Computed values

When O3-NaCoO2 (R-3m) (-4.5% uniaxial strain along [0001], other dimensions held) is calculated with DFT (PBEsol) (remark: doubtful), the low-frequency dielectric constant is 11.
When Al7P2As5 (R3m) is calculated with DFT (PBE), the low-frequency dielectric constant is 11.
When hafnium silicate (F-43m) ((001)-plane biaxial strain: -0.8%) is calculated with DFT (PBE), the low-frequency dielectric constant is 4. Measurements on unstrained HfSiO4 (amorphous) find a static permittivity of 15.
We ran DFT (PBE) on NaNbO3 (R3m) and found that its low-frequency dielectric constant is 53. Experimentally, NaNbO3 (perovskite, Pbcm) has a static permittivity of 350.
We ran PBE+D3(BJ) on Mo2Se3Te (P3m1) (+0.75% biaxial strain in the (0001) plane) (remark: doubtful) and found that its low-frequency dielectric constant is 16.
We ran DFT (PBE) on ordered CsI0.5Br0.5 (R-3m) and found that its low-frequency dielectric constant is 6.
When cadmium chloride (R-3m) ((0001)-plane biaxial strain: -1%) is calculated with PBE+D3(BJ), the low-frequency dielectric constant is 7.
We ran DFT (PBE) on ordered Ga0.75Al0.25N (P-43m) (uniaxial [111] strain of +1%) and found that its low-frequency dielectric constant is 10.
We ran DFT (PBE) on TiSiC2 (P63mc) (remark: doubtful) and found that its low-frequency dielectric constant is 19.
We ran DFT (PBE) on cubic perovskite rubidium zinc fluoride ((111)-plane biaxial strain: +1.5%) and found that its low-frequency dielectric constant is 10.
When YTOS (I4/mmm) is calculated with DFT (PBEsol) (remark: doubtful), the low-frequency dielectric constant is 34.
We ran DFT (PBE) on gallium aluminum nitride (GaAl2N3) (Immm) ((001)-plane biaxial strain: -1%) and found that its low-frequency dielectric constant is 26.